a-In-Ga-Zn-O (In:Ga:Zn = 2:2:1) containing an H_i defect, averaged over sites, Fermi level at E_C, chemical potential from ½H2 / hybrid DFT (HSE06) (remark: a learned potential made the glass; not checked against measurements; some of its traps are shallow in r2SCAN, and may ionise in a larger cell) / defect formation energy, q = -1 0.61 eV
Al(C2H5)Cl2 adsorbed on Al/Co-terminated CoAl(110) / rev-vdW-DF2 (remark: some starts fell apart, so it may be short-lived) / ΔE_ZPE,ads 0 eV / net adsorbate charge (Bader partitioning of the electron density) -0.13 e / work function change upon adsorption at one adsorbate per 0.91 nm² 0.16 eV / maximum harmonic vibrational wavenumber of the adsorbate 2983 cm⁻¹
GaF3(01-12) at its fivefold site, reaction Ga* + TMEDA(g) → Ga(TMEDA)* (TMEDA = tetramethylethylenediamine) at a top Ga atom (originally bonded to 5 F), 2.01 nm² cell / RPBE//r2SCAN+rVV10 (remark: not checked against measurements) / ΔE_uptake of the ligand -0.45 eV
hydrogenated amorphous SiCN with 39 atomic percent hydrogen (simulated as Si36N22C28H54), reaction Si-H + HBr → Si-Br + H2 of one molecule with one Si-H bond, for one typical Si–H bond of length 1.49 Å, with Si bound to 2 H and 2 C and the departing H bound to 1 Si / r2SCAN+rVV10 (remark: barely checked against measurements; the glass is a bond-switching model; probably about 0.2 eV too low, to judge by coupled cluster on molecules) / energy of the activated complex relative to the free gas and the bare glass 0.98 eV / activation energy relative to the molecule's lowest-energy state next to the bond 1.36 eV
β-Si3N4(0001) with 6.0 NH2 and 6.0 NH per nm², band of the antisymmetric N-H stretch of hydrogen-bonded NH2 bonded to Si (one mode per cell) at the reacting site after the step N-H* + MoCl5 → N-MoCl4* + HCl, 1.5 nm² cell / r2SCAN+rVV10 (remark: the product may have lower forms) / ⟨d⟩ of the stretching bonds 1.013 angstrom / Cartesian force constant of the bonded pair projected onto the bond axis 40.9 eV/Å² / hydrogen-bond length from H to Cl or N 2.27 Å
SiH3(NMe2) adsorbed on a free monolayer of MoS2, not dissociated, surface concentration 0.72E14 cm-2 / RPA@PBEsol//r2SCAN+rVV10 (remark: not checked against measurements) / electronic adsorption energy ΔE_ads, exothermic negative -0.35 eV
antipolar orthorhombic (Pbca) HfO2 with Gd on 12.5% of the cation sites, Ce on 6.25% of the cation sites and compensating vacancies on 3.12% of the O sites, stress-free, one quasi-random Hf26Gd4Ce2O62 cell / r2SCAN+rVV10 (remark: not checked against measurements; the polar phase is strongly distorted) / relative energy (polar Pca2_1 phase = 0) -4.1 meV per formula unit
amorphous ZrSiO4, one He atom, at one cell's bottleneck, in a ring of 5 Zr, 4 Si and 9 O atoms, centred 2.05 Å from the nearest atom of the undisturbed glass, closest contact He to O 2.22 Å / transition-state theory on r2SCAN+rVV10 (remark: this method missed its lab check on average over such films; a learned potential made the glass; uncertain by an order of magnitude or more; a real film may be far more permeable) / decadic logarithm of the gas permeability coefficient in mol·m⁻¹·s⁻¹·Pa⁻¹ for that cell at infinite dilution and 25 °C -21.8 / decadic logarithm of the gas permeability coefficient in mol·m⁻¹·s⁻¹·Pa⁻¹ for that cell at infinite dilution and 200 °C -18.6 / decadic logarithm of the gas permeability coefficient in mol·m⁻¹·s⁻¹·Pa⁻¹ for that cell at infinite dilution and 400 °C -17.0 / decadic logarithm of the gas permeability coefficient in mol·m⁻¹·s⁻¹·Pa⁻¹ for that cell at infinite dilution and 900 °C -15.4
the reaction SiCl2OC(CH3)(CHC(CH3)(O))* → acac* + SiCl2* on Co/Si-terminated CoSi(100), acac: acetylacetonate / r2SCAN+rVV10//rev-vdW-DF2 (remark: the same calculation in rev-vdW-DF2 missed its lab check; the slab's lower magnetic state isn't used) / transition-state energy relative to the adsorbed reactant 0.75 eV
clean Si0.5Ge0.5(001)-2×1, band of the Si-H stretch of SiH bonded to two Ge and Si (one mode per cell) at the reacting site after the step SiH4(g) → SiH3* + H* (at the two atoms of one dimer (bare Si and bare Si)), cell area 2.5 nm² / DFT-PBEsol (remark: not checked against measurements; the product may have lower forms) / infrared intensity per cell for polarization perpendicular to the surface 8.6 km/mol
TiAl (P4/mmm), jump of one host Ti atom into a neighboring Ti vacancy, 2.81 Å jump with fractional vector 1, 0, 0 / DFT (r2SCAN) (remark: not checked against measurements; not relaxed in its magnetic state) / saddle-point energy relative to the initial state 1.37 eV
rutile TiO2 with 1 Al for Ti and 1 interstitial Li in 8 formula units, lowest arrangement found, stress-free, space group P1, the ideal rutile cell's axes a ≤ b / r2SCAN+rVV10 (remark: this method missed its lab check; the cell is polar, so this may be a frozen ferroelectric's response; undoped rutile TiO2 comes out much too soft) / soft-mode frequency (E ∥ a) 184 cm⁻¹ / soft phonon frequency for polarization along b 103 cm⁻¹ / frequency of the soft mode polarized along c 136 cm⁻¹ / relative contribution of the soft mode to the lattice dielectric constant along a 0.15 / soft-mode dielectric strength normalised to the sum over all polar phonons (E ∥ b) 0.24 / soft-mode fraction of the ionic dielectric constant along c 0.14
CH on CoSi2(111) with Si termination and an O precoverage of 8.1 per nm², surface cell area 1.12 nm² / r2SCAN+rVV10//rev-vdW-DF2 (remark: the same calculation in rev-vdW-DF2 missed its lab check on clean surfaces; the surface itself rearranges; the layer rearranges into a lower form than its reference; an adsorbed state may be short-lived; the layer has a lower arrangement that the search missed; the search may have missed a lower arrangement of the layer; may include a further rebuilding of the surface) / E_form using CH4 gas and H2 gas as references 1.53 eV / ΔΔE_ads vs. clean surface (positive = weaker binding) -0.37 eV
gas-phase ion-pair formation e⁻ + 4-MeC6H4NH2 → C6H6N⁺ (SMILES Nc1cc[c]cc1) + CH3⁻ + e⁻, parent molecule: 4-methylaniline / PBE0-D3(BJ)//ωB97X-D3(BJ) (remark: not checked against measurements) / thermochemical onset at 0 K 11.93 eV
rock salt Al0.83Sc0.17N with Lu on 8.33% of the cation sites, stress-free, one quasi-random Al36Sc8Lu4N48 cell / HSE06 on r2SCAN+rVV10 geometries (remark: not checked against measurements) / valence band offset relative to the wurtzite phase (anion-aligned) 1.23 eV / conduction band minimum relative to that of the wurtzite phase, anion-aligned -0.91 eV
non-crystalline In–Ga–Zn oxide with [In]:[Ga]:[Zn] = 3:1:2, H atom (neighbours Zn at 1.67 Å (which has 4 O), In at 1.81 Å (5 O); nearest O at 2.48 and 2.73 Å) at an O vacancy holding one H (charge -1; as H on metal; the missing O was bonded to 2 In, 1 Ga and 1 Zn; nearest metals Ga at 1.9 Å, Zn at 1.9 Å, In at 2.1 Å, In at 2.3 Å and In at 3.7 Å) / HSE06 on r2SCAN geometries (remark: such values missed their lab check, which had only other elements; a learned potential made the glass; metals trap two of the electrons, and in HSE06 such forms are almost never as stable as charge +1) / C_Q(²H) 0.086 MHz / quadrupolar asymmetry parameter η_Q 0.15